| compound | system | functional | remark | isotropic ⁷³Ge hyperfine coupling a [MHz] | axial ⁷³Ge hyperfine coupling b (A∥ = a + 2b) [MHz] |
|---|---|---|---|---|---|
| diamond-cubic germanium | pair made of substitutional N and substitutional C, at the measured lattice, charge -2, spin 1/2, about C1 symmetry, nucleus: Ge with 4 Ge at 2.45 to 2.53 Å, 2.53 Å from the atom with the most spin | r2SCAN on HSE06 geometries | probably depends on the cell's size; rough, as it's sensitive to the k-mesh; the isotropic part lacks core polarization | -23.6 | -3.30 |